Calculated properties

K2PbSSe in P21/m by GGA-PBEsol => calculated band-gap energy 1.18 eV
trigonal Mo2VCsO8 in No. 164, (10-10) surface, 9.8 Å slab by HISS => IP 6.96 eV
monoclinic Nb5TaAs2P4 in No. 8 by r2SCAN meta-GGA => D(E) averaged from about 0.4 eV below to about 0.4 eV above EF 0.219 states/eV per atom
monoclinic ordered SnSTe0.25Se0.75 in No. 6 by HSE06+D3(BJ) (remark: doubtful: it includes the strain energy of another functional's geometry) => ΔE_mix vs. Pmc21 SnSSe and Pmc21 SnSTe 9.401 meV per atom
trigonal ordered In0.25Ga0.75As0.75Sb0.25 in No. 156, Al replacing Ga (next to 1 As and 3 Sb), sublattice concentration 1/12 by HSE06 hybrid DFT => calculated largest Eg near the Fermi energy 0.225 eV, calculated electronic gap between occupied and empty levels 0.225 eV
triclinic Cd5MgS2Te4 in No. 1, neutral Mg antisite on the Cd site (site 3 of 5), 24-atom host supercell, chemical potentials taken from the elemental phases by GGA-PBEsol => formation enthalpy -1.05 eV
Ca2Ti2SnO8 in C2/m, (110) surface, 5.3 Å film by r2SCAN meta-GGA => surface energy σ 0.94 J/m^2
ZrTi4NbN6 in P3m1, neutral Ti vacancy (site 3 of 4), 48-atom cell by r2SCAN+SOC (remark: doubtful: the cells may differ in a second way, such as a distortion that only some of them made, so their differences needn't come from the stated change) => D(E) averaged from about 0.4 eV below to about 0.4 eV above EF 0.369 states/eV per atom
tetragonal Rh2Ti2Y in No. 139, (100) surface, 4.2 Å slab by r2SCAN+SOC => D(E) averaged from about 0.2 eV below to about 0.2 eV above EF 1.157 states/eV per atom
orthorhombic WYN3 in No. 63, (001) surface, 9.0 Å slab by GGA-PBEsol => calculated minimum direct band gap 1.495 eV
tetragonal CuAgY in No. 107 by PET-OMAD-S (machine-learned potential) => bulk modulus B0 86 GPa
trigonal PtLaI in No. 164 by rVV10 => cell volume per atom 33.2 Å³ per atom